Compound; Symmetry; Theory; Transverse speed of sound in a polycrystal [km/s]; Elastic Debye temperature [K]
Cd4Mg3ZnSe3Te5; Pm; PET-OMat-S (machine-learned potential); 1.740; 182.9
ordered InBr0.25Cl0.25I0.5; Cm; DFT-PBEsol; 1.298; 136.1
CaY2Se4; P2/m; DFT-PBEsol; 2.534; 277.1
ordered In0.5Al0.25Ga0.25P; Cm; DFT-PBE; 3.126; 361.4